crystal & space group & theory & product of resistivity and electron mean free path, averaged over directions [10⁻¹⁶ Ω m²] & product of resistivity and electron mean free path in the ab plane [10⁻¹⁶ Ω m²] & c-axis resistivity–mean free path product [10⁻¹⁶ Ω m²] & isotropic Poisson ratio (VRH) & polycrystalline P-wave velocity [km/s] & aggregate shear-wave velocity V$_{S}$ [km/s] \\
\hline
TaMoC2 & P-6m2 & DFT-PBEsol & 10.36 & 8.437 & 19.00 & 0.259 & 7.169 & 4.089 \\